[r²SCAN+rVV10 shifted to the HSE06 gap] EuHgSnS4 [No. 40]: refractive index n along [100] at λ = 589 nm = 2.30, refractive index along the b axis at 589 nm = 2.43, n_c(589 nm) = 2.83
[r²SCAN+rVV10] Bi2SbTe3 [No. 164]: imaginary part of the interband dielectric function at 0.5 eV = 25, imaginary part of the interband dielectric function at 0.75 eV = 26, imaginary part of the interband dielectric function at 1 eV = 27, imaginary part of the interband dielectric function at 1.25 eV = 32, imaginary part of the interband dielectric function at 1.5 eV = 43, imaginary part of the interband dielectric function at 2 eV = 56
[r²SCAN+U] Cs2RbCu2F7 [I4/mmm]: hull distance = 31 meV atom⁻¹, crystal density = 5.06 g/cm³
[DFT-r2SCAN] Hf6As2S [C2/m]: plasma energy = 2.96 eV, root mean square (RMS) electron velocity on the Fermi surface = 3.11 ×10⁵ m/s, bulk resistivity × electron mean free path = 19.4 ×10⁻¹⁶ Ω m², min. plasma freq. = 2.77 eV, max. plasma freq. = 3.27 eV, ρλ product along the best axis = 16.9 ×10⁻¹⁶ Ω m²